First-principles data

crystal  symmetry  system  method  remark  result
acetic acid adsorbed on hydroxylated wurtzite ZnO(10-10), with 3.0 terminal OH, 3.0 bridging OH and 3.0 H2O per nm²  -  coverage 0.75 per nm², intact  HSE06-D3//r2SCAN+rVV10  not checked against measurements; at best metastable, as a reacted form is lower in r2SCAN+rVV10  electronic adsorption energy ΔE_ads, exothermic negative -0.87 eV
gaseous NbCl4(NHMe)  -  name: tetrachloro(methylamido)niobium  B2GP-PLYP-D3(BJ)//ωB97X-D3(BJ)  not checked against measurements  IE_v 10.03 eV; vertical electron affinity (VEA) 2.30 eV; adiabatic electron affinity (AEA) 2.68 eV; VDE (anion) 2.89 eV
Co(CO)3(NO) adsorbed on (100)-oriented, Co/Si-terminated CoSi after prior adsorption of 6.8 Cl atoms per nm²  -  1.17 nm² cell  rev-vdW-DF2  this method missed its lab check on clean surfaces; the surface itself rearranges; a bond is so stretched that an adsorbate may be little more than its pieces; the layer rearranges into a higher form than its reference, and a lower one may exist; a pose with a barely broken bond is lower; an adsorbed state may be short-lived; it may split as it lands  adsorption energy difference from the bare surface (positive if weaker) 0.57 eV
single Ir adatom on free-standing pristine graphene  -  -  rev-vdW-DF2 on r2SCAN+rVV10 geometries  the same calculation in r2SCAN+rVV10 missed its lab check  adsorption energy at the most stable site, relative to the isolated atom (positive = bound) 1.51 eV; ΔETS for atom permeation, referenced to the gas-phase atom 5.11 eV
gaseous Ir(PF3)3⁺  -  cation of: tris(trifluorophosphine)iridium  ωB97M-V//ωB97X-D3(BJ)  -  GS spin multiplicity 1
wurtzite GaN with Sc on 33.3% of the cation sites  -  (0001) film at 0% biaxial strain, one quasi-random Ga32Sc16N48 cell, uniform polarization reversal through the layered hexagonal structure  LDA  -  spontaneous polarization Ps (half the switched charge along c) 118.6 μC/cm2
amorphous oxide with a metal composition of In:Ga:Zn = 3:1:1  -  O atom (bonded to 2 In and 1 Zn; 2.99 Å from the defect) at an O vacancy holding one H (charge -1; as H on metal; the missing O was bonded to 2 In and 2 Zn; nearest metals Ga at 1.6 Å, In at 1.6 Å, Zn at 2.1 Å, Ga at 3.2 Å and Zn at 3.4 Å)  LAK on r2SCAN geometries  such values missed their lab check; a learned potential made the glass; it may ionize in a larger cell; metals trap two of the electrons, and in HSE06 such forms are almost never as stable as charge +1; the sign means little, as η is near 1  C_Q(¹⁷O) -3.09 MHz
amorphous indium gallium zinc oxide (In:Ga:Zn = 1:4:1 in atomic ratio) with interstitial fluorine  -  charge -1, as a fluoride ion, with F bonded to Ga at 2.07 Å, Ga at 2.24 Å, In at 2.35 Å  r2SCAN  a learned potential made the glass  ω_max of the defect (harmonic, host fixed) 301 cm-1; q_Bader of that F -0.81 e
α-cristobalite SiO2(101) with 4.9 Si-CH3 per nm²  -  recoil ejection of H from the surface, kick along the outward normal to the H atom, which has 1 H-C bond to the surface and is outermost, 1.63 nm² cell at 0 K, one trajectory after a recoil of 5.198 eV  r2SCAN molecular dynamics  -  normal component of the H kinetic energy after 1.79 fs 3.74 eV; normal component of the H kinetic energy after 4.1 fs 1.63 eV; normal component of the H kinetic energy after 7.65 fs 0.48 eV; normal component of the H kinetic energy after 16.76 fs 0.06 eV; normal component of the H kinetic energy after 32.46 fs 0.06 eV
beryllium-doped ZrO2 in the polar Pca2_1 phase, Be on 6.25% of cation sites with compensating V_O on 3.12% of O sites  -  stress-free, one quasi-random Zr30Be2O62 cell, uniform polarization reversal through the tetragonal structure  HSE06 on r2SCAN+rVV10 geometries  not checked against measurements; the tetragonal structure is distorted; the reversed state isn't stable  energy barrier to attain the tetragonal phase 32.2 meV per formula unit
H_O in a-Al2O3 between molybdenum electrodes with (110) surfaces  -  8.8 Å from the electrode's outer plane at interface 1, in the amorphous Al2O3, at a site bonded to 3 Al, 8.9×10¹³ per cm²  LAK  one site in one model; the defect moves or rebonds away from this site; includes a wider rearrangement of the stack; a lone defect's would differ; not checked against measurements  formation energy at the metal gate Fermi level, chemical potentials from H2 and O2 molecules 4.32 eV
reaction of [HfCl(OH)5]²⁻ with Cl⁻ and H⁺ in water to give [HfCl2(OH)4]²⁻ and H2O  -  -  ωB97M-V/SMD//B3LYP-D4 with no outer waters and a literature proton hydration energy  not checked against measurements, and ωB97M-V/SMD's mean absolute error on binding constants is 8.1 log units  logarithm of the equilibrium constant (log_10 K) at 25 °C 11.6; standard-state reaction Gibbs free energy (25 °C) -66.4 kJ mol⁻¹
Br–Tl pair (neutral atoms, isolated)  -  lowest electronic state found, relative to the separate atoms  scalar-relativistic Hartree-Fock  not checked against measurements  interaction energy ΔE_int at 0.35 Å 9714.6 eV; interaction energy ΔE_int at 0.4 Å 6714.6 eV; interaction energy ΔE_int at 0.45 Å 4740.5 eV; interaction energy ΔE_int at 0.5 Å 3374.0 eV; interaction energy ΔE_int at 0.6 Å 1812.9 eV; interaction energy ΔE_int at 0.7 Å 1057.6 eV
clean ruthenium (0001) surface  -  reaction Hf(OtBu)4 → C16H35HfO4* + H* (by C-H scission; Hf(OtBu)4 = tetrakis(tert-butoxo)hafnium) at a full inhibitor layer of 3-hexyne (bound by hexyne → C6H9* + ½ H2; 3.2 per nm²), less one molecule per cell,, 1.57 nm² cell  r2SCAN+rVV10  not checked against measurements  transition-state energy relative to the separated reactants 0.61 eV; Ea from the adsorbed state 1.50 eV; change in transition-state energy on inhibition, inhibited minus uninhibited, most favourable site on each surface 2.92 eV; ΔEr for forming the adsorbed products from the non-interacting reactants -0.27 eV
BH2⁺ + CF3 + 2e⁻ channel in electron ionization of gas-phase BH2(CF3)  -  -  ωB97M-V//ωB97X-D3(BJ)  not checked against measurements  Eth (thermochemical, 0 K) 12.66 eV
decomposition of chemisorbed or physisorbed HCO to surface-bound CH and O on Co/Si-terminated CoSi2(110)  -  -  r2SCAN+rVV10//rev-vdW-DF2  not checked against measurements  energy change of the surface reaction, each species adsorbed on its own -1.79 eV
gas-phase dissociation PCl2(NHtBu) → PCl2 + NHtBu  -  -  r2SCAN-D4//ωB97X-D3(BJ)  not checked against measurements  energy required to break the bond at T = 0 K 3.03 eV
In2O3 in the amorphous state  -  In atom (bonded to 6 O at 2.03 to 2.35 Å), defect-free, quenched sample 4  r2SCAN with semicore states  such values missed their lab check, which had only other elements; a learned potential made the glass  ¹¹⁵In NMR quadrupolar coupling parameter C_Q -256 MHz
zinc-blende AlAs  F-43m, #216  O_As center  HSE06  this method missed its lab check  highest stable defect charge state 1 e; lowest stable net charge -1 e
first transition state in the aqueous cleavage of the Si-C bond of Si(OH)3-CH2SiH3 (a cluster model of SiC or SiCO) by HF  -  4 further explicit waters, etchant at 1 mol/L, dissociative path; at this point: Si-C breaks and 2 H transfers  B3LYP-D4/C-PCM  -  Si–C_LG distance (LG: leaving group) 1.955 angstrom; imag. freq. (abs. value) 540 cm-1
amorphous indium-zinc oxide (1:2 In:Zn)  -  nearest metal to an H on metal at interstitial H (charge -1)  HSE06 ΔSCF on r2SCAN geometries  not checked against measurements; a learned potential made the glass; some sites may ionize in a larger cell; some sites aren't minima in HSE06; some sites include a lasting rearrangement of the glass; most sites probably have a lower form  1σ spread of the Zn 2p core-level binding-energy shift over 7 sites where that atom is Zn 0.26 eV
C in place of one Al atom 2.2 Å below the Al/Rh-terminated RhAl(110) surface  -  C relaxes off the site  rev-vdW-DF2  run without spin, though it may be magnetic  Δz of C from the topmost clean-surface atoms (positive outward) -1.27 angstrom; C displacement from the ideal lattice site 1.31 angstrom; shortest C–Rh distance 1.94 angstrom; shortest C–Al distance 2.21 angstrom; Bader charge of the carbon atom -0.72 e; max. host atom displacement 0.50 angstrom
Al  Fm-3m, #225  O diffusing interstitially, path: the lowest for long-range travel  PBEsol  this method missed its lab check  migration energy Em at ΔV/V0 = -1.5% (hydrostatic) 1.056 eV; migration energy Em at ΔV/V0 = +1.5% (hydrostatic) 1.024 eV; minimum hopping barrier among orientations at ε_biaxial = -2% in the (111) plane 1.042 eV; minimum hopping barrier among orientations at ε_biaxial = +2% in the (111) plane 0.976 eV; activation energy for migration in the most favorable orientation, uniaxially stressed along [100] to -1% strain 1.012 eV; activation energy for migration in the most favorable orientation, uniaxially stressed along [100] to +1% strain 1.020 eV
self-trapped holes (peroxide, charge state +2) in amorphous Ga-Zn-O (Ga:Zn = 1:5)  -  mean over sites at the top of the valence band  HSE06 (relaxed in HSE06)  a learned potential made the glass; not checked against measurements, and a related check on crystals missed  effective correlation energy U_eff -0.64 eV